DFT-PBEsol run on orthorhombic La2CoIr5Rh4 (Immm, no. 71) finished: V/N = 17 Å3/atom
DFT-r2SCAN run on trigonal CoNiW2P4 (P-3m1, no. 164) finished: V/N = 13 Å3/atom